WC gives O₆Sr₂TiZr (Pmm2, no. 25) (at a pressure of 8 GPa) a me* of 1.05 mₑ.
DFT-PBE predicts that BaO₆SrZr₂ (P4/mmm, no. 123) has a me* of 0.47 mₑ.
PBEsol+U gives Hg₃O₁₄Pb₃Sb₂W (P321, no. 150) (remark: doubtful) a me* of 0.92 mₑ.
DFT-PBE gives GaIn₃O₆ (R3, no. 146) a me* of 0.15 mₑ.
RPBE gives W3MoO12 (P4) a me* of 0.23 mₑ.
DFT (LDA) gives In₈S₃Se₅ (Cm, no. 8) a me* of 0.08 mₑ.
PBE+D3(BJ) gives Sc₂SeTe₂ (R3m, no. 160) a me* of 0.47 mₑ.
revPBE+D3 predicts that Cd₃HgSTe₃ (Imm2, no. 44) has a me* of 0.07 mₑ.
PW91 predicts that GaO₄V (Cmmm, no. 65) has a me* of 0.69 mₑ.
DFT-PBE gives H₄Li₃Na (Pmmm, no. 47) (-1.5% isotropic strain within the (100) plane) a me* of 0.37 mₑ.
DFT-PBE predicts that nitratine (NNaO₃) (R3̄c, no. 167) (+0.75% isotropic strain within the (112̄0) plane) (remark: doubtful: the differences between the cells may be largely numerical noise or rounding) has a me* of 2.43 mₑ.
DFT-PBEsol predicts that Ge₃N₈Si₃ (R3, no. 146) has a me* of 0.36 mₑ.
DFT (LDA) gives Cs5SeCl3 (P-62m) a me* of 0.48 mₑ.
DFT-r2SCAN predicts that BaCsI₃ (Pnma, no. 62) (-0.75% strain applied along the [001] axis) has a me* of 1.01 mₑ.
GLLB-SC gives O₆Si₂Zr (C2, no. 5) (+1% strain applied along the [100] axis) a me* of 0.65 mₑ.
PBE+rVV10L gives AlAs₃GaIn (Imm2, no. 44) (remark: doubtful: the gap is so narrow that the bands may be inverted) a me* of 0.02 mₑ.
DFT-PBE predicts that Ca₂Cl₆Pb (P3̄m1, no. 164) has a me* of 0.88 mₑ.
LAK gives BiPS4 (Cmcm) a me* of 0.69 mₑ.
DFT-PBEsol predicts that GaAl4P5 (Cm) (+2% biaxial strain in the (001) plane) has a me* of 0.35 mₑ.
DFT-PBEsol gives LaBiAl2O6 (P-3m1) a me* of 0.45 mₑ.
optB88-vdW gives Ba3SrO4 (Pm-3m) (+4.5% uniaxial strain along [001]) a me* of 0.50 mₑ.
DFT-PBEsol gives Al₃La₂O₉Y (Cmmm, no. 65) (+1.6% isotropic strain within the (001) plane) a me* of 0.50 mₑ.
DFT-PBEsol gives Mg₂O₃Zn (P3̄m1, no. 164) (+2% strain applied along the [0001] axis) a me* of 0.29 mₑ.
MS2 predicts that BaCaO₆Zr₂ (I4̄2m, no. 121) has a me* of 0.97 mₑ.
DFT (LDA) gives a sheet of PbCl2 a me* of 0.38 mₑ.
PBE+D3(BJ) gives Ga₂In₆S₃Se₅ (P3m1, no. 156) (+3% strain applied along the [11̄00] axis) (remark: doubtful: the gap is so narrow that the bands may be inverted) a me* of 0.07 mₑ.
DFT-PBEsol gives AlGa₂ScSe₆ (R3, no. 146) a me* of 0.09 mₑ.
AM05 gives O₅SbTa (I4mm, no. 107) a me* of 0.92 mₑ.
DFT-PBE predicts that Ti2Pd2AlP (R3m) has a me* of 2.07 mₑ.
PBE+D3(BJ) predicts that O₄SiSn (I4₁md, no. 109) (+1% strain along [001], no Poisson relaxation) has a me* of 0.25 mₑ.
DFT-PBEsol predicts that MgAl4GeN6 (Cm) (on the lattice of MgAl4ZrN6) has a me* of 0.27 mₑ.
DFT-PBEsol gives CdSe₆Si₂Zn (R3, no. 146) a me* of 0.08 mₑ.